First-principles data

Within HSE06, HfLi$_2$I$_6$ (space group R$\bar{3}$) is found to have a calculated band gap of 3.09 eV.
Within HSE06, TlLiTe$_2$ (space group I$\bar{4}$2d) is found to have a calculated band gap of 1.43 eV.
Within HSE06, ZrIn$_2$Se$_3$ (space group P2$_1$/m) is found to have a calculated band gap of 0.37 eV.
Within r2SCAN, Li4Pd3Ga (space group R-3m) is found to have a calculated band gap of 0.00 eV.
ZnCu$_2$SiSe$_3$S (space group Pc) was studied in HSE06, where its calculated band gap equals 2.30 eV.
HgTe (space group F-43m) was studied in HSE06+D3, where its calculated band gap equals 0.00 eV. In the lab, it shows a band gap of 0.0 eV (zincblende, 298 K, zero-gap, direct).
InPd$_2$Tb$_2$ (space group P4/mbm) was studied in r2SCAN (remark: 4f levels left out), where its calculated band gap equals 0.00 eV.
Within DD-r2SCANH with spin-orbit coupling, GaGeSe$_3$ (space group P$\bar{3}$1m) is found to have a calculated band gap of 1.43 eV.
Within evGW0, Mg$_2$TeSe (space group I$\bar{4}$2d) is found to have a calculated band gap of 4.27 eV.
Al$_3$Zr$_3$C$_5$ (space group P6$_3$/mmc) was studied in PBEsol, where its calculated band gap equals 0.00 eV. Experimentally, it has a band gap of 0 eV (metallic, no gap).
Within r2SCAN, RhMn$_2$Te$_6$ (space group P$\bar{3}$1m) is found to have a calculated band gap of 0.00 eV.
Within HSE06, CdMgO$_2$ (space group R$\bar{3}$m) is found to have a calculated band gap of 2.94 eV.
GdTeI (space group Pmmn) was studied in HSE06, where its calculated band gap equals 2.12 eV.
Within HSEsol, Sn$_4$HgPb$_{11}$Te$_{16}$ (space group Cm) is found to have a calculated band gap of 0.23 eV.
ZnCd$_2$Hg$_2$Te$_5$ (space group I$\bar{4}$m2) was studied in G0W0 with spin-orbit coupling, where its calculated band gap equals 0.65 eV.
Within r2SCAN+rVV10, Zn$_3$CuCa (space group Cmcm) is found to have a calculated band gap of 0.00 eV.